{"compound": "wurtzite-structured Zn₀.₆₇Mg₀.₃₃O(0001) thin film with boron-terminated TiB₂(0001) top and bottom electrodes shorted together", "system": "8 cation planes thick, ordered alloy with zigzag chains of the rarer cation, AlB2-type TiB2 strained to fit the film, abrupt single-domain model, at the interface that the polarization points toward", "method": "r2SCAN+rVV10", "remark": "not checked against measurements; the electrode is strained by up to 7.3%; an electrode reconstructed", "surface density of contacts between the film's Zn and the electrode's B [per nm²]": 7.3, "shortest Zn(film)–B(electrode) distance [angstrom]": 2.23, "average Zn(film)–B(electrode) contact distance [angstrom]": 2.23, "surface density of contacts between the film's Mg and the electrode's B [per nm²]": 11.0, "shortest Mg(film)–B(electrode) distance [angstrom]": 2.66, "average Mg(film)–B(electrode) contact distance [angstrom]": 2.67}